Computed values

We ran PBE on AlCu (P63/mmc) and found that its ΔH_f is -0.13 eV/atom. As measured, AlCu (C2/m) has a formation enthalpy of -9.5 kcal/mol (298 K).

We ran PBE on tetragonal Ba2TiTaO6 (P4/mmm, no. 123) (in the Pb2TiTaO6 lattice) and found that its density of states N(E) averaged over approximately E_F ± 0.2 eV is 0.215 states/eV per atom.

We ran GW (G0W0@PBE) on 4H-SiC (P63mc) (-3% uniaxial strain along [0001], other dimensions held) and found that its calculated electronic band gap is 2.96 eV. Measurements on unstrained SiC (4H, P63mc) find a band gap of 3.2 eV (300 K).

When orthorhombic Pb2SnTiO6 (Pmm2, no. 25) is calculated with MACE-MPA-0 (machine-learned potential), the volume per atom is 14.8 Å³/atom.

We ran PBE+U on tetragonal La2MnO4 (P4_2/ncm, no. 138) and found that its volume per atom is 15.0 Å³/atom.

We ran r2SCAN+SOC on triclinic HfTa2Nb2C5 (P-1, no. 2) (P-1 ordering) and found that its density of states N(E) averaged over approximately E_F ± 0.4 eV is 0.293 states/eV per atom.

When monoclinic ZrPtP2Br2 (Pm, no. 6) is calculated with PET-OMat-S (machine-learned potential) (remark: doubtful: it includes the strain energy of another functional's geometry), the ΔH_f is -0.55 eV/atom.

When trigonal VSnS4 (P3m1, no. 156) (+1% (0001) biaxial strain) is calculated with PET-OMat-S+D3(BJ) (machine-learned potential), the volume per atom is 20.2 Å³/atom.